Calculated properties

formula  symmetry  method  volume [Å³ per atom]
Li2Ti4N5  C2/m, no. 12  DFT-r2SCAN  10.3